Computed values

Cl at the Σ5 (001) twist grain boundary in fcc Rh, one solute atom per 0.72 nm² / r2SCAN (remark: not checked against measurements) / E_seg^FS (substitutional site in bulk Rh → as-cleaved surface site, negative = bound): -4.81 eV